Computed values

| compound | space group | system | method | magnetic moment [μB per atom] |
|---|---|---|---|---|
| double perovskite La2CoMnO6 | P21/c | (010) facet, 8.1 Å film | DFT (r2SCAN) | 0.6 |